Computed values

1. Sb_Ge at a Ge dangling bond with two Ge and one O back-bonds near the Ge(001)/HfO2 interface, 0.3 Å into the Ge from interface 2, the lower (001) face of Ge against HfO2: HISS (remark: one site in one model; the same calculation in HSE06 missed its lab check) thermodynamic charge-state transition energy (0/-1) from the top of the germanium valence band 0.93 eV
2. regular Ge-Ge bond near the GeO2/Ge(001) interface with 2 F atoms added, 1.1 Å into the Ge from interface 1: HISS (remark: one site in one model; a metastable level in HSE06; includes a wider rearrangement of the stack; the same calculation in HSE06 missed its lab check) thermodynamic charge-state transition energy (+2/+1) from the top of the germanium valence band 0.07 eV